DFT results

Task: estimate the HSE06 ΔSCF on r²SCAN geometries result for an O atom (of a hydroxyl; neighbours Zn at 1.90 Å (which has 4 O), Zn at 2.06 Å (4 O), In at 2.32 Å (6 O); H at 1.008 Å; 1.01 Å from the defect) at interstitial H (charge +1; as a hydroxyl; nearest metals Zn at 2.4 Å, Zn at 2.6 Å, Zn at 2.8 Å, Ga at 2.9 Å and In at 3.0 Å) in amorphous InGaZnO_x (In/Ga/Zn molar ratio 1/1/2) (remark: a learned potential made the glass; includes a lasting rearrangement of the glass; without the cell's charged background, about 0.2 eV higher per unit of positive charge).
Answer: O 1s core-level binding energy shift relative to the O average in the defect-free film 1.51 eV

Task: estimate the r²SCAN ΔSCF result for an O atom (of a hydroxyl; neighbours Ga at 1.96 Å (which has 5 O), Ga at 1.97 Å (5 O); H at 0.974 Å; 0.97 Å from the defect) at interstitial H (charge -1; as a hydroxyl; nearest metals Ga at 2.4 Å, Ga at 2.5 Å, Ga at 2.5 Å, Ga at 2.7 Å and Ga at 2.9 Å) in a-GaZnO (Ga:Zn = 5:1) (remark: a learned potential made the glass; metals trap two of the electrons; includes a lasting rearrangement of the glass; without the cell's charged background, about 0.2 eV higher per unit of positive charge).
Answer: O 1s core-level binding energy shift relative to the O average in the defect-free film 0.93 eV

Q: What does HSE06 ΔSCF on r²SCAN geometries give for an O atom (neighbours Zn at 2.04 Å (which has 4 O), In at 2.17 Å (5 O), In at 2.18 Å (5 O), In at 2.50 Å (5 O); 2.21 Å from the defect) at an O vacancy (charge +2; the missing O was bonded to 3 In and 1 Zn; nearest metals Zn at 2.1 Å, In at 2.4 Å, In at 2.5 Å, In at 3.0 Å and Zn at 3.7 Å) in a-InZnO (In:Zn = 2:1) (remark: not checked against measurements; a learned potential made the glass; includes a lasting rearrangement of the glass; without the cell's charged background, about 0.2 eV higher per unit of positive charge)?
A: The O 1s core-level binding energy shift relative to the O average in the defect-free film is 0.15 eV.

Task: estimate the RPBE ΔSCF on r²SCAN+rVV10 geometries result for an O atom (bonded to C and Ti) of intact adsorbed Ti(OMe)4 on bare Ir(111) (coverage 0.98 per nm²) (remark: not checked against measurements).
Answer: core-level O 1s binding-energy shift (relative to O bonded to C and Ti in gaseous Ti(OMe)4, after adding the adsorbate-free surface's work function) -0.55 eV

Q: What does PBEsol ΔSCF on HSE06 geometries give for an O atom (bonded to 3 Ga at 1.82 to 1.98 Å; 4.4 Å from the defect's centre; 5.9 Å into the β-Ga2O3 from the interface) at an O vacancy with added 2 H (charge +4; 2.5 Å into the β-Ga2O3 from the interface) in a stack of amorphous Al2O3 on β-Ga2O3(-201) (remark: atoms' shifts narrowly missed their lab check; one small model of the interface; the glass has partly ordered; includes a wider rearrangement of the stack; atoms move off their sites; the passivant doesn't stay bonded at the defect)?
A: The ΔBE (O 1s, same atom, with defect minus without) is 0.65 eV, the initial-state part of the defect-induced O 1s BE shift (same atom, with vs. without the defect) is 0.71 eV and the contribution of final-state screening to the oxygen 1s XPS shift compared with the same atom without the defect is -0.06 eV.

Task: estimate the HSE06 ΔSCF on r²SCAN geometries result for an O atom (neighbours Ga at 1.92 Å (which has 4 O), Ga at 2.00 Å (4 O), Ga at 2.01 Å (5 O), Ga at 2.34 Å (5 O); 2.07 Å from the defect) at an O vacancy (charge +2; the missing O was bonded to 3 Ga; nearest metals Ga at 1.7 Å, Ga at 2.1 Å, Ga at 2.8 Å, Ga at 3.1 Å and Ga at 3.6 Å) in amorphous Ga2O3 (remark: not checked against measurements; a learned potential made the glass; includes a lasting rearrangement of the glass; without the cell's charged background, about 0.2 eV higher per unit of positive charge).
Answer: O 1s core-level binding energy shift relative to the O average in the defect-free film 0.96 eV

Q: What does PBEsol ΔSCF on HSE06 geometries give for an O atom (bonded to 4 Al at 1.77 to 2.15 Å; 4.8 Å from the defect's centre; 5.0 Å into the amorphous Al2O3 from the interface) at an O vacancy (charge +2; 0.8 Å into the amorphous Al2O3 from the interface) in a stack of Al2O3 on cation-terminated In0.5Ga0.5As(001) (remark: atoms' shifts narrowly missed their lab check; one small model of the interface; the alloy is an ordered stand-in; atoms move off their sites)?
A: The O 1s CLS vs. mean BE inside defect-free a-Al<sub>2</sub>O<sub>3</sub> is 1.04 eV, the ΔE<sub>init</sub>(O 1s) relative to the mean binding energy inside defect-free a-Al<sub>2</sub>O<sub>3</sub> is 1.33 eV and the final-state shift ΔE<sub>FS</sub>(O 1s) vs. the mean line inside a-Al<sub>2</sub>O<sub>3</sub> without the defect is -0.29 eV.

Task: estimate the r²SCAN ΔSCF result for a hydroxyl's O at interstitial H (charge -1; with two electrons trapped on metals) in a-InZnO (In:Zn = 1:1) (remark: a learned potential made the glass; without the cell's charged background, about 0.2 eV higher per unit of positive charge; most sites may ionize in a larger cell; some sites aren't minima in HSE06; most sites include a lasting rearrangement of the glass; most sites are probably less stable than at charge +1).
Answer: site-averaged O 1s CLS (30 sites, site BE minus mean O BE in the defect-free film) 1.06 eV, lowest of 30 site-resolved oxygen 1s binding-energy shifts, with the oxygen mean in the defect-free film taken as zero 0.10 eV, highest O 1s core-level shift among 30 sites, relative to the mean O 1s binding energy of the defect-free film 1.78 eV, mean shift in O 1s core-electron binding energy (ΔCEBE) across the 4 sites whose first coordination shell is 2 In, measured from the O average in the defect-free film 0.95 eV, chemical shift of the O 1s binding energy with respect to its average in the defect-free film, averaged over the 8 O atoms bound to 2 In and 1 Zn 1.08 eV and mean shift in O 1s core-electron binding energy (ΔCEBE) across the 7 sites whose first coordination shell is 3 In, measured from the O average in the defect-free film 1.33 eV

Task: estimate the r²SCAN ΔSCF result for Al on La's site next to F on O's site in hexagonal La2O3 (P-3m1) (charge +1, on the O site with 6 La at 2.73 Å, atom: O with 1 Al at 1.80 Å and 3 La at 2.53 to 2.69 Å, 1.8 Å from the defect) (remark: such values missed their lab check).
Answer: O 1s binding energy shift with respect to the corresponding site in the pristine bulk 0.51 eV, O 1s core-level binding energy shift relative to the average over O sites in the perfect crystal 0.64 eV, initial-state contribution to the O 1s core-level shift relative to the same site in the perfect crystal 0.20 eV and final-state contribution to the O 1s core-level shift relative to the same site in the perfect crystal 0.31 eV

Task: estimate the HSE06 ΔSCF result for an O atom (bonded to 2 Si at 1.72 to 1.73 Å and 1 In at 2.19 Å; 4.6 Å from the defect's centre; 0.3 Å into the amorphous SiO2 from the interface) at an O vacancy (charge +2; 2.9 Å into the amorphous SiO2 from the interface) in a stack of amorphous SiO<sub>2</sub> on an amorphous InGaZnO<sub>4</sub> substrate (structural model 2) (remark: atoms' shifts narrowly missed their lab check; one small model of the interface; includes a wider rearrangement of the stack; atoms move off their sites; includes this model's interface dipole; not converged with the cell's size).
Answer: O 1s CLS vs. mean BE inside defect-free a-InGaZnO<sub>4</sub> 3.55 eV

Task: estimate the PBEsol ΔSCF on HSE06 geometries result for an O atom (bonded to 1 H at 0.96 Å, 2 Zn at 1.96 to 2.07 Å and 1 In at 2.21 Å; bonded to the added H; 2.9 Å into the amorphous InGaZn4O7 from the interface) at Mg on Zn's site with added H (charge +1; 2.2 Å into the amorphous InGaZn4O7 from the interface) in a stack of amorphous Al2O3 on amorphous InGaZn4O7 (remark: atoms' shifts narrowly missed their lab check; one small model of the interface).
Answer: O 1s CLS vs. mean BE inside defect-free a-InGaZn<sub>4</sub>O<sub>7</sub> 1.69 eV, ΔE<sub>init</sub>(O 1s) relative to the mean binding energy inside defect-free a-InGaZn<sub>4</sub>O<sub>7</sub> 0.67 eV and final-state shift ΔE<sub>FS</sub>(O 1s) vs. the mean line inside a-InGaZn<sub>4</sub>O<sub>7</sub> without the defect 1.02 eV

Q: What does r²SCAN ΔSCF on r²SCAN+rVV10 geometries give for an O atom (bonded to H and O; accepting an H bond from N, donating an H bond to O) of intact adsorbed H2O2 on aminated (001)-oriented monoclinic HfO<sub>2</sub> with surface densities of 3.8 nm⁻² for bridging NH<sub>2</sub> and 3.8 nm⁻² for bridging OH (coverage = 0.95/nm2) (remark: not checked against measurements; the surface is metastable, as it has a lower form; less sure, as electrons probably drifted into a level that the hole pulls down)?
A: The O 1s binding energy shift relative to the O atom bonded to H and O in gas-phase H<sub>2</sub>O<sub>2</sub> is -3.24 eV and the core-hole screening contribution to the O 1s binding-energy shift relative to O bonded to H and O in gaseous H<sub>2</sub>O<sub>2</sub> is -3.02 eV.